First-principles data

With r²SCAN, we obtain for Co$_2$Y$_2$Zn in Immm a formation energy from the elements of -0.16 eV per atom. Calculations on MnFeIr4Ga8 in C2/m with GGA-PBEsol yield a formation energy from the elements of -0.36 eV per atom. Calculations on Sr3Ag9Zn2 in Immm with r²SCAN+SOC (remark: doubtful: it includes the strain energy of another functional's geometry) yield a formation energy from the elements of -0.19 eV per atom. With optB88-vdW, we obtain for Ti3Fe3AsP2 in P-62m (remark: doubtful: it includes the strain energy of another functional's geometry) a formation energy from the elements of -0.86 eV per atom. With PET-MAD-S 1.6 (machine-learned potential), we obtain for Mo$_5$Ta in P$\bar{3}$m1 a formation energy from the elements of -0.08 eV per atom. With r²SCAN+D3(BJ), we obtain for HfSeTe in P$\bar{3}$m1 a formation energy from the elements of -1.27 eV per atom. Calculations on As$_2$Co$_2$Ni$_3$ in Ibam with r²SCAN yield a formation energy from the elements of -0.10 eV per atom. Calculations on Ge2Bi2S5 in P-3m1 with LDA (remark: doubtful: it includes the strain energy of another functional's geometry) yield a formation energy from the elements of -0.38 eV per atom. Calculations on Co$_2$Ti$_2$Y in I4/mmm with BEEF-vdW (remark: doubtful: it includes the strain energy of another functional's geometry) yield a formation energy from the elements of -0.28 eV per atom. With GGA-PBEsol, we obtain for B$_3$CCa$_4$Co$_4$ in I4mm a formation energy from the elements of -0.32 eV per atom. Calculations on Li6Ce2BiAs3 in Cm with GGA-PBEsol yield a formation energy from the elements of -0.84 eV per atom. With PET-OMat-S (machine-learned potential), we obtain for Ag$_2$Au$_2$Ti$_7$Zr in I4mm a formation energy from the elements of -0.22 eV per atom. Calculations on GaPuZn in Imma with TM (remark: doubtful: it includes the strain energy of another functional's geometry) yield a formation energy from the elements of -0.50 eV per atom. Calculations on Al$_4$MoRh$_6$W in I4/mmm with GGA-PBEsol yield a formation energy from the elements of -0.76 eV per atom. Calculations on Ti4NbGe3 in I4/mcm with GGA-PBEsol yield a formation energy from the elements of -0.70 eV per atom. Calculations on Ba3TcO6 in C2/m with r²SCAN yield a formation energy from the elements of -2.54 eV per atom.